Compound; Space group; Case; Theory; Result
InGaSe3; C2/m; -; EV93; hole eff. mass (directional harmonic avg.) 0.973 m_e
Pt3CrY2Si4; P-4m2; neutral missing platinum atom (5-fold site), 30-atom supercell, referenced to the pure elements; PET-OMat-S (machine-learned potential); formation enthalpy 2.8 eV